Computed values

crystal, space group, case, method, remark, result, experiment
Ti3TaMn2 intermetallic, -, "thin (101)-oriented layer, thickness: approx. 11 Å, indexing: ordered cell, substitution: Cu for outermost Mn", r²SCAN, -, WF 3.92 eV, -
magnesium zinc oxide (Mg3Zn4O7), C2/m, "neutral Zn vacancy (V_Zn) (site 2 of 2), 28-atom host supercell", GGA-PBEsol, -, cell spin magnetic moment 1.9 μB; maximum spin magnetic moment on a single atom 0.261 μB, -
Pt4Ag5 intermetallic, I4/mmm, -, HISS, -, density of states within about 0.4 eV of the Fermi energy 0.344 states/eV per atom, -
Ta6CN2, P-3m1, "neutral C-on-N antisite, 36-atom cell", r²SCAN, -, density of states within about 0.4 eV of the Fermi energy 0.370 states/eV per atom, -
Hf3Ta2S2Se8, Cm, "ultrathin sheet, 1-layer-thick film", SG4, doubtful: it includes the strain energy of another functional's geometry, formation energy -1.14 eV atom⁻¹, -
calcium aluminum fluoride (CaAlF6), Fm-3m, "(001) surface plane, 8.1 Å slab", r2SCAN-L, -, density of states within about 0.2 eV of the Fermi energy 1.721 states/eV per atom, -
bismuth tantalum oxide (BiTaO4), Pnc2, "neutral Ta vacancy (V_Ta), 24-atom host supercell", r²SCAN, -, mean outward relaxation of the nearest neighbours around the defect 0.364 Å; maximum change in position of a host atom 0.514 Å, -
Sc2MnPt9 intermetallic, P4/mmm, "neutral antisite Mn on the Pt sublattice (Mn_Pt) (site 1 of 4), 24 atoms per supercell, pure elements as reference", LDA, doubtful: it includes the strain energy of another functional's geometry, ΔE_f 0.71 eV, -
monoclinic EuI2(010) slab, -, 8.1 Å slab, HISS, -, computed energy band gap 3.63 eV, -
HfSeTe, Pm, -, r2SCAN+D3(BJ), -, cell length a 6.678 Å; length of lattice vector b 3.866 Å; c-axis length 13.21 Å; calculated density 7.500 g/cc; mean NN distance 2.737 Å; β angle of the conventional unit cell 90.33 °, -
lithium yttrium sulfide (LiYS2), I41/amd, "(001) surface plane, 11.0 Å slab", r²SCAN, -, ionisation energy 5.12 eV, -
MgYPd intermetallic, P-62m, -, HSE, -, density of states within about 0.4 eV of the Fermi energy 0.634 states/eV per atom, -
NiAs-type AlAs, P63/mmc, "Na substituting for Al (Na_Al), 4.17% Na doping", r²SCAN, -, cell length a 3.770 Å; c-axis length 5.936 Å; average distance from the impurity site to the 6 nearest atoms 2.781 Å; lattice volume change on a per-atom basis 1.013 %, -
platinum copper antimonide (Pt6Cu5Sb), Immm, "(001) surface plane, 11.9 Å slab", r²SCAN, -, γ_surf 2.07 J m-2, -
CoPd intermetallic, P-6m2, "(11-20) surface plane, 4.0 Å slab", r²SCAN, -, WF 4.59 eV, -
Co8NiB2Si4, I-42m, "neutral B vacancy (V_B), 30 atoms per supercell, pure elements as reference", SevenNet-l3i5 (machine-learned potential), -, ΔE_f 1.40 eV, -
CaSiN2, I-42d, "(110) surface, 5.5 Å film", r²SCAN, -, electron affinity χ 1.59 eV, -
Ge6SnSe8, R-3, -, HSE, -, computed energy band gap 0.88 eV, -
PdAuNiSn2 intermetallic, P3m1, -, HSE, -, density of states within about 0.2 eV of the Fermi energy 0.276 states/eV per atom, -
Zr3Ni4Bi2Sb2, Fmm2, "neutral Bi-on-Zr antisite (site 1 of 2), 33-atom cell", HSE, -, computed widest gap in the density of states around E_F 0.482 eV; computed electronic gap between occupied and empty levels 0.000 eV, -
GaAl2AsSb2, Cm, "(010) surface, 8.5 Å film", HSEsol, -, computed direct band gap 1.554 eV, -
TaNiGa intermetallic, P-62m, "(10-10) surface plane, 10.9 Å slab", r²SCAN, -, density of states within about 0.2 eV of the Fermi energy 0.751 states/eV per atom, -
scandium zirconium nitride (Sc2Zr2N3), C2/m, "(001) surface plane, 5.4 Å slab", GGA-PBEsol, -, density of states within about 0.2 eV of the Fermi energy 0.893 states/eV per atom, -
silver nickel gallium fluoride (AgNi2GaF8), Cmmm, "neutral F vacancy (V_F) (3-fold site), 24-atom host supercell", rMS-RPBEl, -, cell spin magnetic moment 7 μB; maximum spin magnetic moment on a single atom 1.719 μB, -
zinc oxide (ZnO), P3m1, -, r²SCAN, -, computed widest gap in the density of states around E_F 1.195 eV; computed electronic gap between occupied and empty levels 1.195 eV, "ZnO (hexagonal): band gap = 3.3 eV (4 K, direct)"
Ga2Al3N4P, I-4m2, "C substituting for N (next to 4 Al), 1 in 20", GGA-PBEsol, -, density of states within about 0.4 eV of the Fermi energy 0.073 states/eV per atom, -
wurtz-stannite Ag2CdSiS4, -, "Hg substituting for Cd (Hg_Cd), substituted fraction x = 1/4", HSE, -, cell length a 7.697 Å; length of lattice vector b 7.080 Å; c-axis length 6.616 Å; average distance from the impurity site to the 4 nearest atoms 2.579 Å; lattice volume change on a per-atom basis 0.084 %, -
Ba2AuO2Cl, R-3m, "I substituting for Cl (I_Cl), substituted fraction x = 1/7", MACE-MPA-0 (machine-learned potential), -, ΔE_sub 1.23 eV, -
Mg3RuPd2Sn3 intermetallic, P-62m, -, HSE, doubtful, density of states within about 0.2 eV of the Fermi energy 0.382 states/eV per atom, -
gallium aluminum selenide (GaAlSe3), -, "Ge substituting for Ga (Ge_Ga) in a sheet, substituted fraction x = 1/6", WC, -, cell spin magnetic moment 0.997 μB; maximum spin magnetic moment on a single atom 0.251 μB, -
InAlPSb, Cc, -, GGA-PBEsol, -, polycrystalline longitudinal sound velocity 4.724 km s⁻¹; transverse acoustic velocity v_T in polycrystalline form 2.597 km s⁻¹; elastic Debye temperature θ_D 288.1 K, -
orthorhombic perovskite LaYO3, -, -, HSE, -, computed energy band gap 6.37 eV, -